Within HSE06+D3(BJ), a nanosheet of W2Mo3S4Se6 (Cm, monoclinic) (2 layers) (remark: doubtful) is found to have an electron affinity of 3.85 eV.